Simulation summary

Formula & Case & Theory & Remark & Result \\
\hline
an isolated pair of neutral Ga and Tl atoms & lowest electronic state found, relative to the separate atoms & scalar-relativistic PBE0 & not checked against measurements & interaction energy (0.8 Å apart) 537.9 eV; interaction energy (0.9 Å apart) 335.1 eV; interaction energy (1 Å apart) 211.8 eV \\
free pair of neutral nitrogen and nickel atoms & lowest electronic state found, relative to the separate atoms & scalar-relativistic MP2 & not checked against measurements & interaction energy (0.9 Å apart) 32.45 eV; interaction energy (1 Å apart) 17.31 eV; interaction energy (1.1 Å apart) 8.034 eV \\